Calculated properties

compound & space group & theory & remark & result & experimental value \\
\hline
Ti₃Al₂₅ & R3̄m, no. 166 & r²SCAN & - & energy of formation -0.2 eV per atom & - \\
La₅Ni₂PtGa₂Si₃BrF & R3m, no. 160 & r2SCAN+rVV10 & the magnetic order is undecided & net moment 0.0 μB per atom & - \\
Sr₄Bi₂O & I4/mmm, no. 139 & SCAN & - & density 5.98 g/cm³ & - \\
SrCaNCl & R3m, no. 160 & HSE06 & - & calculated band gap 3.1 eV & - \\
BeCo23O24 & P1 & HSE06 & - & volume 12 Å³ per atom & - \\
Sc₂Ti₂N₃ & R3̄m, no. 166 & r²SCAN & - & energy of formation -1.8 eV per atom & - \\
zirconium sesquioxide & P3̄m1, no. 164 & r²SCAN & - & bulk modulus 238 GPa & - \\
Zr4PbO2 & P63/mmc & r²SCAN & - & bulk modulus 146 GPa & - \\
Sr3Bi2Al2O3 & P3 & r2SCANh & - & net moment 0.0 μB per atom & - \\
CsCu₃O₂(0001) slab & R3̄m, no. 166 & r2SCAN+U+rVV10 & - & surface energy 0.2 J/m² & - \\
Bi₄Al₅Ir₃O₁₈ & P2, no. 3 & HSE06 & - & calculated least direct gap 2.35 eV; calculated band gap with spin-orbit coupling 1.77 eV & - \\
Ga₅AlSb₅As & P3m1, no. 156 & r2SCAN+rVV10 & - & density 5.33 g/cm³; energy above competing phases 26 meV/atom; cohesive energy 3.23 eV/atom & - \\
CrSb2O6 & C2/c & r2SCAN+U, with faces that a learned potential relaxed and DFT didn't & - & formation energy of a 5 nm particle, from slabs that a learned potential relaxed and DFT didn't -1.711 eV per atom & - \\
Pd27Te5 & F-43m & r²SCAN & - & volume 16 Å³ per atom & - \\
CsTlMgSnO₄ & P2₁, no. 4 & r2SCAN+U, scaled to measurement & - & energy of Mn²⁺'s emission from r2SCAN+U 2.37 eV & - \\
Sc₄Ti₃WN₈(0 0 1) slab & Pmmn, no. 59 & r²SCAN & - & surface energy 1.9 J/m² & - \\
thallium indium diselenide & R3̄m, no. 166 & r2SCAN+rVV10 & - & density 7.42 g/cm³; energy above competing phases 16 meV/atom; cohesive energy 3.25 eV/atom & TlInSe2 (tetragonal, I4/mcm): density = 7.18 g/cm³ (single crystal, 293 K) \\
Cu4NiIn3Te8 & P-4 & r²SCAN & - & density 6.05 g/cm³; energy above competing phases 33 meV/atom; cohesive energy 3.13 eV/atom; states at Fermi level 0.27 per eV per atom & - \\
Rb₂CaSnO₄(1 0 0) slab & I4̄, no. 82 & r²SCAN & - & adsorption energy of whole H2 in r2SCAN -0.11 eV & - \\
Sr3MgSi2O8 & C2/c & r²SCAN & - & bulk modulus 110 GPa & - \\
Co₂Sn₃Te₃(101̄1) slab & R3̄, no. 148 & RPBE & - & adsorption energy of H by RPBE -0.05 eV & - \\
BaCuP & P2₁3, no. 198 & r2SCAN+rVV10 & - & density 5.66 g/cm³; energy above competing phases 19 meV/atom; cohesive energy 4.18 eV/atom & - \\
Ge₃Ir₂S₃ & R3̄, no. 148 & r²SCAN & - & calculated band gap 0.4 eV & - \\
UFe2SiC & Cmcm & r²SCAN & - & bulk modulus 143 GPa & - \\
NaLa2TaO6 & P21/c & r²SCAN & - & energy of formation -3.4 eV per atom & - \\
CaMgPO₃N & Pnma, no. 62 & r²SCAN & - & density 3.04 g/cm³; energy above competing phases 71 meV/atom; cohesive energy 5.42 eV/atom & - \\
rhombohedral perovskite LaCuO₃(123̄2) slab & - & r2SCAN+U & - & surface energy 1.4 J/m² & - \\
Ag8ReP7N16 & P-4 & r2SCANh & - & energy of formation -0.1 eV per atom & - \\
Hf5GaGe3 & P63/mcm & r²SCAN & - & bulk modulus 139 GPa & - \\
As₂Te₂S & R3̄m, no. 166 & r2SCAN+rVV10 & - & density 5.66 g/cm³; energy above competing phases 31 meV/atom; cohesive energy 2.88 eV/atom & - \\
Ti₃W₃C₅N & P6₃mc, no. 186 & r²SCAN & - & volume 10 Å³ per atom & - \\
Hf₃B₄Bi & P6̄m2, no. 187 & r²SCAN & - & shear modulus 117 GPa; Young's modulus 288 GPa & - \\